Calculated properties

When the Hf-doped (10-11)[1-210] symmetric tilt GB in hcp Ru (substituting for Ru 2.3 Å from the boundary plane, one solute atom per 0.66 nm²) is calculated with r2SCAN meta-GGA (remark: this method missed its lab check), the ΔE_seg (bulk Ru substitutional reference, negative = exothermic segregation) is -0.20 eV.